Simulation summary

Al4CoRhY2 [Amm2] by r2SCAN => EFG V_zz (Co) -2.39 ×10²¹ V/m², (V_xx − V_yy)/V_zz at the Co site 0.51, magnitude of the Co quadrupole coupling constant 24.3 MHz, highest NQR transition frequency for Co 5.07 MHz, EFG V_zz (Rh) 5.14 ×10²¹ V/m², (V_xx − V_yy)/V_zz at the Rh site 0.05
HfK2Se6Y2 [C2/m] by r2SCAN+rVV10 => EFG V_zz (Hf) -2.11 ×10²¹ V/m², (V_xx − V_yy)/V_zz at the Hf site 0.99, magnitude of the Hf quadrupole coupling constant 172 MHz, highest NQR transition frequency for Hf 33.0 MHz
Na3PaS6Sc2 [C2/m] by r2SCAN => EFG V_zz (Sc) 0.06 ×10²¹ V/m², (V_xx − V_yy)/V_zz at the Sc site 0.52, magnitude of the Sc quadrupole coupling constant 0.340 MHz, highest NQR transition frequency for Sc 0.071 MHz
Al3C3Sc4Ta2 [C2/c] by r2SCAN => EFG V_zz (Ta) 8.77 ×10²¹ V/m², (V_xx − V_yy)/V_zz at the Ta site 0.42, magnitude of the Ta quadrupole coupling constant 672 MHz, highest NQR transition frequency for Ta 142 MHz
Rh2AuZn3 [Cmmm] by r2SCAN => EFG V_zz (Rh) 1.53 ×10²¹ V/m², (V_xx − V_yy)/V_zz at the Rh site 0.46
Ag2Br6Pu [P21/c] by r2SCAN+rVV10 => EFG V_zz (Ag) 5.83 ×10²¹ V/m², (V_xx − V_yy)/V_zz at the Ag site 0.22
Eu2ZnP2 [Cmc21] by r2SCAN => EFG V_zz (Zn) 3.39 ×10²¹ V/m², (V_xx − V_yy)/V_zz at the Zn site 0.97, magnitude of the Zn quadrupole coupling constant 10.0 MHz, highest NQR transition frequency for Zn 2.66 MHz
Ba5Ag2Au5 [C2/m] by r2SCAN => EFG V_zz (Ag) 10.4 ×10²¹ V/m², (V_xx − V_yy)/V_zz at the Ag site 0.15
Y2RhGeSi [C2/m] by r2SCAN => EFG V_zz (Si) 2.69 ×10²¹ V/m², (V_xx − V_yy)/V_zz at the Si site 0.98
CN3S3Sc8 [R-3m] by r2SCAN => EFG V_zz (C) 0.22 ×10²¹ V/m², (V_xx − V_yy)/V_zz at the C site 0.00, EFG V_zz (N) 0.33 ×10²¹ V/m², (V_xx − V_yy)/V_zz at the N site 0.73, magnitude of the N quadrupole coupling constant 0.163 MHz, highest NQR transition frequency for N 0.152 MHz
Pd9Cu2Zn [P4/mmm] by r2SCAN => EFG V_zz (Cu) 0.00 ×10²¹ V/m², EFG V_zz (Zn) -0.15 ×10²¹ V/m², (V_xx − V_yy)/V_zz at the Zn site 0.00, magnitude of the Zn quadrupole coupling constant 0.452 MHz, highest NQR transition frequency for Zn 0.136 MHz
Na6(PO4)2·H2O [C2/c] by r2SCAN => EFG V_zz (H) 2.99 ×10²¹ V/m², (V_xx − V_yy)/V_zz at the H site 0.11, magnitude of the H quadrupole coupling constant 0.206 MHz, highest NQR transition frequency for H 0.160 MHz, EFG V_zz (P) -0.63 ×10²¹ V/m², (V_xx − V_yy)/V_zz at the P site 0.57
C6H3OP [Pnma] by r2SCAN+rVV10 => EFG V_zz (P) -2.75 ×10²¹ V/m², (V_xx − V_yy)/V_zz at the P site 0.11, EFG V_zz (O) 8.44 ×10²¹ V/m², (V_xx − V_yy)/V_zz at the O site 0.03, magnitude of the O quadrupole coupling constant 5.22 MHz, highest NQR transition frequency for O 1.57 MHz
PdSb2Y6 [P-62m] by r2SCAN+rVV10 => EFG V_zz (Pd) 13.3 ×10²¹ V/m², (V_xx − V_yy)/V_zz at the Pd site 0.00, magnitude of the Pd quadrupole coupling constant 212 MHz, highest NQR transition frequency for Pd 63.5 MHz, EFG V_zz (Sb) -3.22 ×10²¹ V/m², (V_xx − V_yy)/V_zz at the Sb site 0.00
AgPd4Sc3 [R-3m] by r2SCAN => EFG V_zz (Ag) -0.87 ×10²¹ V/m², (V_xx − V_yy)/V_zz at the Ag site 0.00
Ca4GaIn2 [R-3m] by r2SCAN => EFG V_zz (In) -0.54 ×10²¹ V/m², (V_xx − V_yy)/V_zz at the In site 0.00, magnitude of the In quadrupole coupling constant 10.1 MHz, highest NQR transition frequency for In 1.68 MHz, EFG V_zz (Ga) 0.61 ×10²¹ V/m², (V_xx − V_yy)/V_zz at the Ga site 0.00
Br4InNaSr [Imma] by r2SCAN+rVV10 => EFG V_zz (Na) 0.48 ×10²¹ V/m², (V_xx − V_yy)/V_zz at the Na site 0.58, magnitude of the Na quadrupole coupling constant 1.20 MHz, highest NQR transition frequency for Na 0.635 MHz, EFG V_zz (Sr) 5.36 ×10²¹ V/m², (V_xx − V_yy)/V_zz at the Sr site 0.95
BaAg2SbTe4 [I222] by r2SCAN+rVV10 => EFG V_zz (Ag) -11.8 ×10²¹ V/m², (V_xx − V_yy)/V_zz at the Ag site 0.28, EFG V_zz (Ba) -1.85 ×10²¹ V/m², (V_xx − V_yy)/V_zz at the Ba site 0.38, magnitude of the Ba quadrupole coupling constant 10.6 MHz, highest NQR transition frequency for Ba 5.41 MHz
AgCl6CrCs [C2] by r2SCAN+U+rVV10 => EFG V_zz (Cs) -7.55 ×10²¹ V/m², (V_xx − V_yy)/V_zz at the Cs site 0.01, magnitude of the Cs quadrupole coupling constant 0.626 MHz, highest NQR transition frequency for Cs 0.134 MHz, EFG V_zz (Ag) -11.1 ×10²¹ V/m², (V_xx − V_yy)/V_zz at the Ag site 0.18
CuZr4Te8 [F-43m] by r2SCAN+rVV10 => EFG V_zz (Cu) 0.00 ×10²¹ V/m², EFG V_zz (Zr) 3.28 ×10²¹ V/m², (V_xx − V_yy)/V_zz at the Zr site 0.00, magnitude of the Zr quadrupole coupling constant 14.0 MHz, highest NQR transition frequency for Zr 4.19 MHz
AlCuO6Te [P42nm] by r2SCAN => EFG V_zz (Cu) 0.45 ×10²¹ V/m², (V_xx − V_yy)/V_zz at the Cu site 0.54, magnitude of the Cu quadrupole coupling constant 2.38 MHz, highest NQR transition frequency for Cu 1.24 MHz, EFG V_zz (Al) -0.81 ×10²¹ V/m², (V_xx − V_yy)/V_zz at the Al site 0.12
LaPPt3 [I4mm] by r2SCAN => EFG V_zz (La) -0.56 ×10²¹ V/m², (V_xx − V_yy)/V_zz at the La site 0.00, magnitude of the La quadrupole coupling constant 2.77 MHz, highest NQR transition frequency for La 0.594 MHz, EFG V_zz (P) -0.85 ×10²¹ V/m², (V_xx − V_yy)/V_zz at the P site 0.00
BiLiO2 [Ibam] by r2SCAN+rVV10 => EFG V_zz (Li) -0.156 ×10²¹ V/m², (V_xx − V_yy)/V_zz at the Li site 0.21, magnitude of the Li quadrupole coupling constant 0.151 MHz, highest NQR transition frequency for Li 0.076 MHz, EFG V_zz (Bi) -72.0 ×10²¹ V/m², (V_xx − V_yy)/V_zz at the Bi site 0.87
F6Fr2RbYb [Fm-3m] by r2SCAN => EFG V_zz (F) 0.65 ×10²¹ V/m², (V_xx − V_yy)/V_zz at the F site 0.28
Hf5ZrN5 [C2/m] by r2SCAN => EFG V_zz (Zr) -2.00 ×10²¹ V/m², (V_xx − V_yy)/V_zz at the Zr site 0.10, magnitude of the Zr quadrupole coupling constant 8.51 MHz, highest NQR transition frequency for Zr 2.55 MHz
Au5Cu [C2/m] by r2SCAN => EFG V_zz (Cu) 0.81 ×10²¹ V/m², (V_xx − V_yy)/V_zz at the Cu site 0.88, magnitude of the Cu quadrupole coupling constant 4.29 MHz, highest NQR transition frequency for Cu 2.40 MHz
GaZnZr4 [I422] by r2SCAN => EFG V_zz (Zr) -5.10 ×10²¹ V/m², (V_xx − V_yy)/V_zz at the Zr site 0.60, magnitude of the Zr quadrupole coupling constant 21.7 MHz, highest NQR transition frequency for Zr 6.13 MHz, EFG V_zz (Zn) 4.18 ×10²¹ V/m², (V_xx − V_yy)/V_zz at the Zn site 0.00
DyO6RhSr3 [R-3c] by r2SCAN => EFG V_zz (O) 8.06 ×10²¹ V/m², (V_xx − V_yy)/V_zz at the O site 0.17, magnitude of the O quadrupole coupling constant 4.99 MHz, highest NQR transition frequency for O 1.49 MHz
AlB2CoMn [Amm2] by r2SCAN => EFG V_zz (Mn) 1.95 ×10²¹ V/m², (V_xx − V_yy)/V_zz at the Mn site 0.66, magnitude of the Mn quadrupole coupling constant 15.6 MHz, highest NQR transition frequency for Mn 4.36 MHz, EFG V_zz (Co) -2.06 ×10²¹ V/m², (V_xx − V_yy)/V_zz at the Co site 0.38
Au2BaO4 [I41/a] by r2SCAN => EFG V_zz (Ba) 4.16 ×10²¹ V/m², (V_xx − V_yy)/V_zz at the Ba site 0.00, magnitude of the Ba quadrupole coupling constant 23.8 MHz, highest NQR transition frequency for Ba 11.9 MHz, EFG V_zz (O) -14.5 ×10²¹ V/m², (V_xx − V_yy)/V_zz at the O site 0.79
Hf2WNi [P4/mmm] by r2SCAN => EFG V_zz (Ni) -2.77 ×10²¹ V/m², (V_xx − V_yy)/V_zz at the Ni site 0.00, magnitude of the Ni quadrupole coupling constant 10.8 MHz, highest NQR transition frequency for Ni 5.42 MHz
Ba3AlSn3 [C2/m] by r2SCAN => EFG V_zz (Al) -0.54 ×10²¹ V/m², (V_xx − V_yy)/V_zz at the Al site 0.10, magnitude of the Al quadrupole coupling constant 1.90 MHz, highest NQR transition frequency for Al 0.569 MHz